amorphous indium gallium zinc oxide with an atomic ratio of In:Ga:Zn = 3:1:1, In atom (bonded to 6 O; 3.42 Å from the defect) at an O vacancy (charge +2; the missing O was bonded to 1 In and 2 Ga; nearest metals Ga at 2.1 Å, Ga at 2.2 Å, In at 2.8 Å, In at 3.4 Å and In at 3.5 Å) | DFT (r2SCAN) (remark: such values missed their lab check, which had only other elements; a learned potential made the glass) | indium-115 quadrupolar coupling C_Q -298 MHz | asymmetry ηQ of the quadrupole coupling tensor 0.31
non-crystalline In2O3, In atom (neighbours O at 2.10, 2.12, 2.16 and 2.21 Å; H at 1.90 Å; nearest metal In at 3.28 Å; 1.9 Å from the defect) at interstitial H (charge -1; as H on metal; nearest metals In at 1.9 Å, In at 2.0 Å, In at 2.8 Å, In at 3.0 Å and In at 3.3 Å) | DFT (r2SCAN) (remark: such values missed their lab check, which had only other elements; a learned potential made the glass; usually not the lowest form at this charge; the sign means little, as η is near 1) | indium-115 quadrupolar coupling C_Q -172 MHz | asymmetry ηQ of the quadrupole coupling tensor 0.98
amorphous In-Zn oxide (In:Zn = 2:1), In atom (bonded to 5 O at 2.05 to 2.25 Å), defect-free, quenched sample 7 | LAK on r²SCAN geometries (remark: such values missed their lab check, which had only other elements; a learned potential made the glass) | indium-115 quadrupolar coupling C_Q -195 MHz
amorphous In-Ga oxide (In:Ga = 2:1), In atom (bonded to 5 O at 2.06 to 2.19 Å), defect-free, quenched sample 4 | r²SCAN with semicore states (remark: such values missed their lab check, which had only other elements; a learned potential made the glass) | indium-115 quadrupolar coupling C_Q -170 MHz
amorphous In-Zn oxide (In:Zn = 5:1), In atom (bonded to 5 O; 3.90 Å from the defect) at interstitial H (charge +1; as a hydroxyl; nearest metals In at 2.5 Å, In at 2.6 Å, In at 2.7 Å, In at 2.8 Å and In at 3.2 Å) | LAK on r²SCAN geometries (remark: such values missed their lab check, which had only other elements; a learned potential made the glass) | indium-115 quadrupolar coupling C_Q -175 MHz
amorphous ternary oxide containing indium and gallium in a mole ratio of 3 to 1, In atom (bonded to 6 O; 2.82 Å from the defect) at an O vacancy with one H 2.3 Å away (charge -1; as H on metal; the missing O was bonded to 4 In; the metals nearest to the vacant site are Ga at 1.6 Å, In at 2.2 Å, In at 2.3 Å, In at 2.6 Å and In at 3.7 Å) | DFT (r2SCAN) (remark: such values missed their lab check, which had only other elements; a learned potential made the glass; it may ionize in a larger cell; metals trap two of the electrons, and in HSE06 such forms are almost never as stable as charge +1) | indium-115 quadrupolar coupling C_Q 133 MHz | asymmetry ηQ of the quadrupole coupling tensor 0.56
amorphous indium gallium zinc oxide with an atomic ratio of In:Ga:Zn = 3:2:1, In atom (bonded to 6 O; 2.93 Å from the defect) at interstitial H (charge -1; as a hydroxyl; nearest metals Ga at 2.4 Å, Ga at 2.5 Å, In at 2.6 Å, In at 2.9 Å and Ga at 3.3 Å) | LAK on r²SCAN geometries (remark: such values missed their lab check, which had only other elements; a learned potential made the glass; metals trap two of the electrons, and in HSE06 such forms are almost never as stable as charge +1) | indium-115 quadrupolar coupling C_Q 132 MHz
amorphous In-Ga-Zn oxide (In:Ga:Zn = 10:1:1), In atom (bonded to 4 O; to 5 O without the defect; 2.14 Å from the defect) at an O vacancy (charge +2; the missing O was bonded to 4 In; nearest metals In at 2.1 Å, In at 2.4 Å, In at 2.4 Å, In at 2.7 Å and In at 3.6 Å) | LAK on r²SCAN geometries (remark: such values missed their lab check, which had only other elements; a learned potential made the glass) | indium-115 quadrupolar coupling C_Q 353 MHz
amorphous In-Ga-Zn oxide (In:Ga:Zn = 2:1:1), In atom (with a share of the trapped electrons; neighbours O at 2.07, 2.12, 2.17, 2.22 and 2.46 Å; nearest metal In at 2.82 Å; 2.6 Å from the defect) at an O vacancy (charge 0; the missing O was bonded to 2 In, 1 Ga and 1 Zn; nearest metals Ga at 2.2 Å, Zn at 2.2 Å, In at 2.3 Å, In at 2.6 Å and In at 3.0 Å) | DFT (r2SCAN) (remark: such values missed their lab check, which had only other elements; a learned potential made the glass; includes a lasting rearrangement of the glass) | indium-115 quadrupolar coupling C_Q 274 MHz | asymmetry ηQ of the quadrupole coupling tensor 0.82
amorphous ternary oxide containing indium and zinc in a mole ratio of 1 to 5, In atom (neighbours O at 2.14, 2.17, 2.23, 2.31 and 2.34 Å; H at 1.81 Å; nearest metal Zn at 2.75 Å; 1.81 Å from the defect) at interstitial H (charge -1; as H on metal; nearest metals In at 1.8 Å, Zn at 1.8 Å, Zn at 2.8 Å, Zn at 2.9 Å and Zn at 3.0 Å) | DFT (r2SCAN) (remark: such values missed their lab check, which had only other elements; a learned potential made the glass; usually not the lowest form at this charge) | indium-115 quadrupolar coupling C_Q 164 MHz | asymmetry ηQ of the quadrupole coupling tensor 0.78
amorphous In-Zn oxide (In:Zn = 1:1), In atom (bonded to 5 O; 3.08 Å from the defect) at interstitial H (charge -1; as a hydroxyl; nearest metals Zn at 2.5 Å, Zn at 2.5 Å, In at 2.6 Å, In at 2.9 Å and In at 3.1 Å) | LAK on r²SCAN geometries (remark: such values missed their lab check, which had only other elements; a learned potential made the glass; it may ionize in a larger cell; metals trap two of the electrons, and in HSE06 such forms are almost never as stable as charge +1; includes a lasting rearrangement of the glass) | indium-115 quadrupolar coupling C_Q 238 MHz
a-InGaZnO4 at a low density of 5.24 g/cm³, In atom (bonded to 5 O; 3.83 Å from the defect) at an O vacancy with one H 2.1 Å away (charge -1; as H on metal; the missing O was bonded to 2 Ga and 1 Zn; the metals nearest to the vacant site are Ga at 1.4 Å, Ga at 1.4 Å, Zn at 1.9 Å, Ga at 3.8 Å and In at 3.8 Å) | HSE06 on r²SCAN geometries (remark: such values missed their lab check, which had only other elements; a learned potential made the glass; metals trap two of the electrons, and in HSE06 such forms are almost never as stable as charge +1) | indium-115 quadrupolar coupling C_Q 272 MHz
amorphous ternary oxide containing indium and gallium in a mole ratio of 1 to 1, In atom (with a share of the trapped electrons; neighbours O at 2.06, 2.11 and 2.24 Å; nearest metal In at 2.79 Å; 4.55 Å from the defect) at interstitial H (charge -1; as a hydroxyl; nearest metals Ga at 2.3 Å, Ga at 2.6 Å, In at 2.6 Å, Ga at 2.7 Å and In at 2.7 Å) | LAK on r²SCAN geometries (remark: such values missed their lab check, which had only other elements; a learned potential made the glass; metals trap two of the electrons, and in HSE06 such forms are almost never as stable as charge +1; includes a lasting rearrangement of the glass) | indium-115 quadrupolar coupling C_Q 413 MHz | asymmetry ηQ of the quadrupole coupling tensor 0.39
amorphous indium gallium zinc oxide with an atomic ratio of In:Ga:Zn = 2:1:2, In atom (bonded to 5 O; 2.76 Å from the defect) at interstitial H (charge +1; as a hydroxyl; nearest metals Zn at 2.5 Å, In at 2.7 Å, Zn at 2.7 Å, In at 2.8 Å and In at 3.5 Å) | DFT (r2SCAN) (remark: such values missed their lab check, which had only other elements; a learned potential made the glass; includes a lasting rearrangement of the glass) | indium-115 quadrupolar coupling C_Q -71 MHz | asymmetry ηQ of the quadrupole coupling tensor 0.63